We ran DFT (LDA) on Hf3Zr5N8 in P3m1 and found that its formation energy is -2.15 eV/atom.
When TaW2ReS8 in P2/m is calculated with DFT (LDA) (remark: doubtful: it includes the strain energy of another functional's geometry), the formation energy is -0.77 eV/atom.
When CdFeO2 in Pmmm is calculated with DFT-PBE, the formation energy is -0.78 eV/atom.
We ran optB88-vdW on a two-dimensional structure of AsSbSeTe2 and found that its formation energy is -0.04 eV/atom.
We ran PBE+U on EuTi4O9 in Pmmn and found that its formation energy is -3.50 eV/atom.
We ran DFT-PBEsol on TaNbTe8 in P422 (remark: doubtful: it includes the strain energy of another functional's geometry) and found that its formation energy is -0.28 eV/atom.
When IrCu in P-6m2 is calculated with DFT-PBEsol, the formation energy is 0.15 eV/atom.
We ran PET-MAD-S 1.6 (machine-learned potential) on Rb2NaBiCl6 in P4/mmm and found that its formation energy is -1.77 eV/atom.
We ran rev-vdW-DF2 on WZr3Te8 in Imm2 and found that its formation energy is -0.55 eV/atom.
We ran rSCAN on AlBN2 in P-6m2 (remark: doubtful: it includes the strain energy of another functional's geometry) and found that its formation energy is -0.60 eV/atom.
When MgLu2TiO6 in P4/mmm is calculated with DFT-PBEsol, the formation energy is -2.96 eV/atom.
When ScPb2TaO6 in P4/mmm is calculated with WC, the formation energy is -2.57 eV/atom.